Calculations on O_{C} (site 2 of 2) in Zr8C3N2 (space group C2/m) (substituted fraction x = 1/6) with MACE-MPA-0 (machine-learned potential) yield a substitution energy E_sub of -3.02 eV.
Calculations on BaTaSe3(10-10) (space group P6_3/mmc) (thickness t = 12.3 Å) with GGA-PBEsol yield a calculated energy band gap of 0.00 eV.
With HSE, we obtain for PdSbF6(001) (space group Fm-3m) (thickness t = 8.3 Å) (remark: doubtful: the cells may be in different spin or electronic states, so their differences needn't come from the stated change) a density of electronic states g(E) within roughly 0.2 eV on either side of the Fermi level of 0.349 states/eV per atom.
With PET-MAD-S 1.6+D3(BJ) (machine-learned potential), we obtain for neutral V_{Sb} (site 4 of 6) in In4GaAlSb6 (space group P3m1) (supercell size: 36 atoms, reference: pure elements) an energy of formation of 2.97 eV.
With r²SCAN, we obtain for Y2ScCu3(101) (space group P4/mmm) (thickness t = 12.7 Å) a calculated energy band gap of 0.00 eV.
With optB88-vdW, we obtain for a neutral Mn vacancy in AgMnO2 (space group C2/m) (36-atom cell) (remark: not the ground state; doubtful: the moment doesn't fit the electron count, so bands are partly filled on this k-mesh) a net spin magnetic moment per cell of 28.01 Bohr magnetons and a highest spin magnetic moment among all atomic sites of 3.641 Bohr magnetons.
Calculations on Ag_{Zn} in CaZnO2 (space group P3_121) (substituted fraction x = 1/9) with HSE (remark: doubtful: it includes the strain energy of another functional's geometry) yield a substitution energy E_sub of 3.93 eV.
With HSE, we obtain for the (10-10) surface of MgYAl4 (space group P-3m1) (14.3 Å film) a calculated energy band gap of 0.00 eV.